Simulation summary

Task: estimate the DFT-HSE06 result for a (100) film of Ca-Ga-Al compound Ca6GaAl (t_film ≈ 13 Å, surface ∥ parent {110}_tet, Zn replacing the outermost Al).
Answer: calculated VBM–CBM gap 0.00 eV